r²SCAN run on CaZrAs2 [R-3m, rhombohedral] finished: magnetic moment = 0.00 μB per atom